First-principles data

DFT (PBEsol) gives InTiV in I4mm, #107 a bulk modulus B of 126 GPa.

MACE-MPA-0 (machine-learned potential) predicts that TiW2Mn in F-43m has a bulk modulus B of 255 GPa.

PET-OMat-S (machine-learned potential) gives Ag₃GdIn₃Y₂ in Amm2, #38 a bulk modulus B of 67 GPa.

MACE-MPA-0 (machine-learned potential) predicts that CrRu2Zn in P4/mmm has a bulk modulus B of 210 GPa.

DFT (PBEsol) predicts that Ti2PtSi2 in P4/mbm has a bulk modulus B of 183 GPa.

hybrid DFT (HSE06) predicts that Ga₂In₆O₈Pt in Fm3̄m, #225 has a bulk modulus B of 145 GPa.

DFT (PBEsol) predicts that CaNi₄Sn₆ in I4̄2m, #121 has a bulk modulus B of 93 GPa.

DFT (PBEsol) gives CMg₂Rh₆ in Fm3̄m, #225 a bulk modulus B of 216 GPa.

SevenNet-0 (machine-learned potential) gives RuV₅W₄ in P4/mmm, #123 a bulk modulus B of 233 GPa.

Experiment gives AsGa (cubic, F-43m) a bulk modulus of 75 GPa. DFT (PBEsol) gives rock-salt AsGa in Fm3̄m, #225 a bulk modulus B of 83 GPa.

DFT (PBEsol) gives BiNbO₄ in C2/c, #15 a bulk modulus B of 145 GPa.

EAM (force field) predicts that FePtNi2 in I-4m2 has a bulk modulus B of 190 GPa.

WC gives GaLiS₂ in I4̄2d, #122 a bulk modulus B of 45 GPa.

PET-OMAD-S (machine-learned potential) predicts that Si₂WZr₂ in P4/mbm, #127 has a bulk modulus B of 163 GPa.

DFT (PBEsol) gives Mg2Ge2PSbAs2 in C2 a bulk modulus B of 55 GPa.

DFT (PBEsol) predicts that CoGeSc₂Si in C2/m, #12 has a bulk modulus B of 124 GPa.